formula	space group	case	theory	result
HgSnSeTe	Ima2	at 6 GPa	PET-MAD-S 1.6 (machine-learned potential)	volume 24.8 Å³ per atom
LiBiZr2O6	P4/mmm	-	PBE	mean electron mass 0.46 electron masses
Zn4CdS5	R3m	(10-10) biaxial strain, ε = +2.4%	PBE	hole mass (harmonic mean over directions) 0.561 m_e; energy relative to the unstrained cell 8.856 meV/atom; mean in-plane stress, positive in tension 2.745 GPa
Hf2Mo2Se5Te3	P3m1	-	PBE+D3(BJ)	density 7.880 g/cm³; mean distance to the nearest neighbour 2.651 Å; lattice constant a 3.489 Å; lattice constant c 26.51 Å; mean distance from the Hf site to its 6 nearest neighbours 2.752 Å
SiGe	Ama2	strained +4.5% in shear between [001] and [010]	PBE+rVV10L	energy relative to the unstrained cell 9.132 meV/atom; shear stress 2.963 GPa
MoTa2HfC4	Pmm2	-	r2SCAN	density 12.63 g/cm³; mean distance to the nearest neighbour 2.219 Å; lattice constant a 3.164 Å; lattice constant b 4.482 Å; lattice constant c 6.344 Å; mean distance from the Mo site to its 6 nearest neighbours 2.255 Å
Cs2CuAlBr6	Fm-3m	-	r2SCAN	volume 29.4 Å³ per atom
GaInP2	P3m1	strained +3% in shear between [11-20] and [1-100]	PBEsol	mean distance to the nearest neighbour 2.401 Å; shortest distance from P to its first shell of neighbours 2.356 Å; longest distance from P to its first shell of neighbours 2.544 Å